Ta$_2$W$_3$S$_5$Se$_5$ (Cm), Te$_\text{Se}$ (site 1 of 5), 1 of 15 replaced by TM (remark: doubtful: it includes the strain energy of another functional's geometry) -> substitution energy 0.79 eV